formula, space group, system, method, remark, result
bare (111)-oriented iridium surface, -, "N atom (in C6H18N3Ti; bonded to 2 C and Ti, and to Ir of the surface; one of 2 alike) of the adsorbed product of the step Ti(NMe2)4 → Ti(NMe2)3* + NMe2*, θ = 0.98 nm⁻²", r²SCAN+rVV10, the product may have lower forms, "smallest bonded N–C distance 1.46 Å; d_max(N–C) 1.47 Å; N–Ti bond length 2.04 Å; adsorbate–surface N–Ir bond length 2.17 Å; height along the surface normal, measured from the adsorbate-free slab's topmost heavy atom 2.3 Å"
zinc-blende InP, F-43m, "interstitial In, net spin 1 μB at charge +2 and 0 μB at charge +1", HISS, such values missed their lab check, "Eem^vert (e⁻ capture, initial q = +2) 0.47 eV; vertical absorption energy for exciting an electron from the defect at charge +1 to the conduction band 0.90 eV; Eem for hole capture at q = +1 (vertical, if radiative) 0.83 eV; vertical photoionisation energy for hole release from charge state +2 1.26 eV"
"aqueous cleavage of the Ge-Si bond of Ge(OH)-Si at a corner of a ten-atom cage cut from silicon and capped with H, as on a (111) face, with Si elsewhere (a cluster model of SiGe) by HF", -, "3 further explicit waters, etchant at 1 mol/L, a second alternative to the lowest path found, direct path with no adduct", ωB97M-V/C-PCM//B3LYP-D4, "this method missed its lab check; rough, as a constrained structure stands in for a saddle; ωB97M-V's barriers for Ge and SiGe are far above those from measured etch rates", ΔG‡ at 25 °C (maximum rise in G from the reactants or any prior minimum) 165.1 kJ mol⁻¹
unpassivated θ-TaN(0001) terminated by Ta, -, "etch step CF4(g) → CF3 (on 3 Ta) + F (on 3 Ta) (CF4 breaking its C-F bond), lateral cell area of 0.89 nm²", rev-vdW-DF2//r²SCAN+rVV10, "not checked against measurements; a structure isn't fully relaxed; its electronic state is in doubt; the surface is metastable, as it has a lower form", "intrinsic barrier from the adsorbed state 1.00 eV; saddle-point energy relative to the separated reactants 0.88 eV; reverse activation energy 3.74 eV; overall activation energy, taken as the largest climb from any state to a later one 1.00 eV"
reactant complex of the gas-phase abstraction Ir(EtCp)(CO)2 + Cl → Ir(cyclo[C(CHCH3)CHCHCHCH])(CO)2 + HCl, -, 2S+1 = 2, ωB97X-D3(BJ), -, distance between the C and H atoms whose bond is broken in the reaction 1.10 Å; carbon-hydrogen bond order from Mayer analysis for the bond that the reaction breaks 0.92; Cl–H separation for the bond created by the reaction 2.75 Å; Cl-H Mayer bond order (bond formed by the reaction) 0.02
the reactant complex of the gas-phase ligand exchange Co(tmeda)Cl2 + Al(C2H5)3 → Co(tmeda)(C2H5)Cl + Al(C2H5)2Cl, -, quartet; tmeda: tetramethylethylenediamine, ωB97X-D3(BJ), -, Al–Cl separation for the bond created by the reaction 2.41 Å; Al-Cl Mayer bond order (bond formed by the reaction) 0.43
H elimination from the CH₃CH(CH₂)CH₃ ligand of Ru(CH₃CH(CH₂)CH₃)Cl₃* to Ru(CH₃C(CH₂)CH₃)Cl₃* + H* on Al/Ru-terminated RuAl(110), -, -, RPBE//rev-vdW-DF2, this method puts whole depositions too far uphill, reaction energy for separately adsorbed reactants and products 0.12 eV
a bilayer of α-In2Se3-type Al2Se3 (fourfold side down) on α-In2Se3-type Al2Se3 (fourfold side up) in AcBbA BaAcB stacking, -, "sites lettered from the bottom, anions in capitals", optB86b-vdW, not checked against measurements, valence band edge referenced to the upper vacuum level -6.593 eV; CBM vs. vacuum (top surface) -5.075 eV
free-standing h-BN monolayer with an Ge adatom, -, -, HSE06, not checked against measurements, formation energy when neutral (from diamond-structure Ge) 3.37 eV
H/diamond(111) (one H on each outermost C), -, "band of the symmetric N-C stretch of CH3 bonded to N (mixed with the motion of the slab's own bonds; 4 modes per cell) at the reacting site after the step C-H* + Hf(NMe2)4 → C-Hf(NMe2)3* + HNMe2, lateral cell size 0.9 nm²", rev-vdW-DF2, the product may have lower forms, mean length of the bonds involved in the stretch 1.455 Å
GaAs, "F-43m, cubic", "Si_As at the Ga core of the perfect 60° dislocation, Burgers vector 1/2⟨110⟩, line along ⟨110⟩, glide plane (111), core structure: glide set, with a 5/7 ring and a single period, one defect per 16.0 Å of line", r2SCAN, "this method missed its lab check in Si; includes the potential of a charged line, which depends on the cell", "segregation energy to the dislocation with EF at VBM + 0.16 eV, sign chosen so that positive means attraction 0.36 eV; segregation energy to the dislocation with EF at VBM + 0.72 eV, sign chosen so that positive means attraction 0.36 eV"
MoOF₄ + Al(C₂H₅)₃ → MoO(C₂H₅)F₃ + Al(C₂H₅)₂F ligand-exchange transition state in the gas phase, -, step 2 of the 2-step singlet mechanism, ωB97X-D3(BJ), -, distance between the Mo and F atoms whose bond is broken in the reaction 2.40 Å; molybdenum-fluorine bond order from Mayer analysis for the bond that the reaction breaks 0.21; distance between the Al and C atoms whose bond is broken in the reaction 2.71 Å; aluminum-carbon bond order from Mayer analysis for the bond that the reaction breaks 0.09; Mo–C separation for the bond created by the reaction 2.21 Å; Mo-C Mayer bond order (bond formed by the reaction) 0.92
"indium gallium oxide (amorphous, 3 In per 1 Ga)", -, "In atom (with a share of the trapped electrons; neighbours O at 2.11, 2.17 and 2.19 Å; nearest metal In at 2.80 Å; 3.25 Å from the defect) at interstitial H (charge -1; as a hydroxyl; nearest metals In at 2.6 Å, In at 2.6 Å, In at 3.0 Å, In at 3.0 Å and Ga at 3.2 Å)", HSE06 ΔSCF on r²SCAN geometries, "not checked against measurements; a learned potential made the glass; it may ionize in a larger cell; metals trap two of the electrons, and in HSE06 such forms are almost never as stable as charge +1; includes a lasting rearrangement of the glass; without the cell's charged background, about 0.2 eV higher per unit of positive charge", In 3d BE shift vs. mean In BE of the defect-free film -0.53 eV
gaseous HCOCl, -, name: formyl chloride, G0W0@ωB97X-D3(BJ)//ωB97X-D3(BJ), -, "ionization energy of occupied level 1, counted from the highest, degenerate levels grouped 11.8 eV; ionization energy of occupied level 2, counted from the highest, degenerate levels grouped 12.5 eV; ionization energy of occupied level 3, counted from the highest, degenerate levels grouped 12.5 eV; ionization energy of occupied level 4, counted from the highest, degenerate levels grouped 15.8 eV; ionization energy of occupied level 5, counted from the highest, degenerate levels grouped 16.7 eV; ionization energy of occupied level 6, counted from the highest, degenerate levels grouped 17.6 eV"
monoclinic ZrO2, P21/c, "Nb on Zr's site next to Si on Zr's site, charge -1, spin 1, about C1 symmetry, nucleus: O with 3 Zr at 2.13 to 2.25 Å and 1 Nb at 2.21 Å, 2.21 Å from the atom with the most spin", HSE06, -, isotropic hyperfine interaction with the oxygen-17 nucleus 1.75 MHz; electron–nuclear dipolar coupling constant T for ¹⁷O (A∥ = A_iso + 2T) 1.48 MHz; electric quadrupole interaction constant eQV_zz/h of O-17 -0.97 MHz; EFG asymmetry (Vxx − Vyy)/Vzz 0.42; ∫(ρ↑ − ρ↓) dV over the atom's Voronoi cell 0.055 electrons; atomic s spin population ρs (PAW sphere) -0.001 electrons
Co, Fm-3m, "free-standing 1.84 nm thick (110) film, 15 atomic layers, 300 K, current along [1-10]", PBEsol, not checked against measurements; a lower magnetic state may have been missed, ballistic Landauer conductance per unit width at μ − EF = -0.2 eV 30.4 G₀/nm; ballistic Landauer conductance per unit width at μ − EF = -0.1 eV 31.2 G₀/nm; ballistic Landauer conductance per unit width at μ − EF = +0.1 eV 32.4 G₀/nm; ballistic Landauer conductance per unit width at μ − EF = +0.2 eV 33.0 G₀/nm